Computed values

Q: What does r²SCAN give for a (102)-oriented surface of V3Mn5Si16 in I4/mmm, no. 139?
A: The surface energy per unit area is 2.03 J m⁻².

Task: estimate the r2SCAN+rVV10 result for a (013)-oriented surface of Zn4InAsSe4 in P1, no. 1.
Answer: surface energy per unit area 0.58 J m⁻²

Task: estimate the r2SCAN+rVV10 result for a (310)-oriented surface of Cd14SiTe16 in I-42m, no. 121 (remark: perhaps lowered by a distortion).
Answer: surface energy per unit area 0.47 J m⁻²

Task: estimate the r²SCAN result for a (210)-oriented surface of IrSi in P2_13, no. 198.
Answer: surface energy per unit area 1.62 J m⁻²

Task: estimate the r2SCAN+rVV10 result for a (10-2)-oriented surface of (C3AsN3F8)3(C3AsN3IF7) in P1, no. 1.
Answer: surface energy per unit area 0.10 J m⁻²

Q: What does DFT-LDA give for a (411)-oriented surface of Zr4MoGe3 in I4/mcm, no. 140?
A: The surface energy per unit area is 2.12 J m⁻².

Task: estimate the r²SCAN result for a (0001)-oriented surface of Sc6B6N2HF in R3m, no. 160.
Answer: surface energy per unit area 0.07 J m⁻²

Q: What does r²SCAN give for a (100)-oriented surface of Ag3AlO4 in P-43n, no. 218?
A: The surface energy per unit area is 0.68 J m⁻².

Task: estimate the r²SCAN result for a (111)-oriented surface of Al5Mo7N14 in C222_1, no. 20.
Answer: surface energy per unit area 2.59 J m⁻²

Task: estimate the r²SCAN result for a (110)-oriented surface of Y4Pd3 in I-43d, no. 220.
Answer: surface energy per unit area 1.13 J m⁻²

Q: What does r2SCAN+rVV10 give for the (10-10) surface of Cu3VTe4 in P3m1?
A: The surface energy per unit area is 0.33 J m⁻².

Task: estimate the r²SCAN result for a (01-15)-oriented surface of alpha-Rh2O3.
Answer: surface energy per unit area 1.99 J m⁻²

Q: What does r²SCAN give for a (10-1)-oriented surface of BeB6C in C2/m, no. 12?
A: The surface energy per unit area is 2.69 J m⁻².

Q: What does r²SCAN give for a (110)-oriented surface of TaGaAs in I4/mmm, no. 139?
A: The surface energy per unit area is 1.32 J m⁻².

Q: What does r2SCAN+rVV10 give for a (103)-oriented surface of Cs2GeCl4 in Pnma, no. 62?
A: The surface energy per unit area is 0.20 J m⁻².

Q: What does r²SCAN give for a (001)-oriented surface of Ca2Ru2Al2B in I4/mmm, no. 139?
A: The surface energy per unit area is 0.49 J m⁻².

Q: What does r²SCAN give for a (21-30)-oriented surface of Fe6Ga2B in P-62m, no. 189?
A: The surface energy per unit area is 2.03 J m⁻².

Task: estimate the r²SCAN result for the (211) surface of CaRuGe3 in Pm-3n.
Answer: surface energy per unit area 1.18 J m⁻²

Q: What does r²SCAN give for a (210)-oriented surface of Sc2MnRh in Fm-3m, no. 225?
A: The surface energy per unit area is 1.44 J m⁻².

Task: estimate the r²SCAN result for a (210)-oriented surface of CoPtP in Pnma, no. 62 (without spin polarization).
Answer: surface energy per unit area 1.55 J m⁻²

Task: estimate the r2SCAN+rVV10 result for a (110)-oriented surface of Li2In2GeSe6 in Cc, no. 9 (remark: perhaps lowered by a distortion).
Answer: surface energy per unit area 0.42 J m⁻²

Q: What does r2SCAN+rVV10 give for a (211)-oriented surface of RaAg2GeS4 in Ama2, no. 40 (remark: may be polar)?
A: The surface energy per unit area is 0.65 J m⁻².

Q: What does r²SCAN give for a (100)-oriented surface of Zn8(NH2)3(OH)2F11 in P1, no. 1?
A: The surface energy per unit area is 0.36 J m⁻².

Q: What does r²SCAN give for the (10-13) surface of C14 CeOs2 in P63/mmc?
A: The surface energy per unit area is 1.99 J m⁻².